First-principles data

DFT (PBEsol) gives the band of the torsion of OH bonded to Si (mixed with the bend of OH bonded to Hf; 2 modes per cell) at the reacting site after the step Hf-O-H* + SiCl4 → Hf-O-SiCl3* + HCl (earlier: HfCl4 binds at O-H and loses Cl as HCl, then H2O replaces the grafted group's Cl with OH, releasing HCl (three times)) on hydroxylated (101) face of α-cristobalite SiO2 with 4.9 OH nm⁻² present as single silanols (1.6 nm² surface cell) (remark: such values missed their lab check in r2SCAN+rVV10; the product may have lower forms) an intensity-weighted average harmonic wavenumber of 851 cm^-1.
r2SCAN meta-GGA predicts that the (N_Si–C_Si) defect complex in c-Si (charge 0, C3v symmetry, local vibrational mode: the 2nd highest of 2, 2-fold degenerate) has a harmonic frequency of 674 cm^-1, a harmonic wavenumber for a supercell of 64 lattice sites with single-k-point sampling of 668 cm^-1 and a harmonic LVM frequency (defect nitrogen as ¹⁵N instead of ¹⁴N) of 656 cm^-1.